## GeSi2 (space group Imma, no. 74), uniaxial [010] strain of -1%
Tersoff (force field) results
E_strain: 0.950 meV per atom
tension-positive uniaxial stress: -1.446 GPa

## CsPbBr3 (cesium lead tribromide) (space group I4/mcm, no. 140), (110)-plane biaxial strain: +0.8%
GGA-PBEsol results
E_strain: 0.770 meV per atom
⟨σ∥⟩ (tension positive): 0.388 GPa

## LaIBr2 (space group Cmc21, no. 36), uniaxial [100] strain of +2%
optB88-vdW results
E_strain: 1.932 meV per atom
tension-positive uniaxial stress: 0.892 GPa

## CdIn2SiO6 (space group R3, no. 146), (0001)-plane biaxial strain: +2.25%
PET-OMAD-S (machine-learned potential) results
E_strain: 12.53 meV per atom
⟨σ∥⟩ (tension positive): 7.921 GPa

## Sr2TaNO3 (space group Cmcm, no. 63), (010)-plane biaxial strain: -3.6%, cell clamped out of plane
GGA-PBEsol results
remark: doubtful: two programs disagree under PBEsol
E_strain: 43.13 meV per atom

## ordered Sn0.125Si0.875 (space group Amm2, no. 38), uniaxial [001] strain of +1.5%
GFN1-xTB (tight binding) results
E_strain: 1.270 meV per atom
tension-positive uniaxial stress: 1.208 GPa

## InAl2N3 (space group P-3m1, no. 164), +1.6% [11-20] uniaxial strain, lateral dimensions fixed
optB88-vdW results
E_strain: 3.244 meV per atom
tension-positive uniaxial stress: 6.670 GPa

## Ru2RhNiAl4 (space group Pmm2, no. 25), -3% [100] uniaxial strain, lateral dimensions fixed
vdW-DF2 results
E_strain: 12.21 meV per atom
tension-positive uniaxial stress: -9.269 GPa

## PtSi4C4Sn (space group P3m1, no. 156), (11-20)-plane biaxial strain: +1%
PET-OMat-S (machine-learned potential) results
E_strain: 2.879 meV per atom
⟨σ∥⟩ (tension positive): 3.552 GPa

## CuPtF6 (space group R-3), +2% uniaxial strain along [0001]
SevenNet-0 (machine-learned potential) results
E_strain: 0.584 meV per atom
tension-positive uniaxial stress: 0.740 GPa

## Cs2AuAs (space group Cmcm, no. 63), (001)-plane biaxial strain: -0.75%
AM05 results
E_strain: 0.440 meV per atom
⟨σ∥⟩ (tension positive): -0.237 GPa

## PdAg5 (space group Cmmm, no. 65), (100)-plane biaxial strain: +0.8%
EAM (force field) results
E_strain: 0.551 meV per atom
⟨σ∥⟩ (tension positive): 0.647 GPa

## Hg2ZnSeTe2 (space group Imm2, no. 44), uniaxial [100] strain of -1.2%
PET-OMAD-S (machine-learned potential) results
E_strain: 0.538 meV per atom
tension-positive uniaxial stress: -0.492 GPa

## ordered Hf0.25Zr0.5Ti0.25O2 (space group Pm, no. 6), (001)-plane biaxial strain: +2%
GGA-PBEsol results
E_strain: 4.722 meV per atom
⟨σ∥⟩ (tension positive): 1.927 GPa

## La2Fe2Al2C (space group C2/m, no. 12), (001)-plane biaxial strain: -0.8%
SevenNet-l3i5 (machine-learned potential) results
E_strain: 1.166 meV per atom
⟨σ∥⟩ (tension positive): -1.259 GPa

## BeZnS2 (space group P-4m2, no. 115), (001)-plane biaxial strain: +1.5%
WC results
E_strain: 2.653 meV per atom
⟨σ∥⟩ (tension positive): 1.768 GPa